Simulation summary

GGA-PBE gives Sr substituting for Ba in BaSnS2 [P21/c] (1 in 8) a lattice constant a of 6.156 Å, a lattice constant b of 12.43 Å, a lattice constant c of 6.284 Å, a mean distance from the doped site to its 6 nearest neighbours of 3.088 Å and a change in volume per atom of -1.173 %.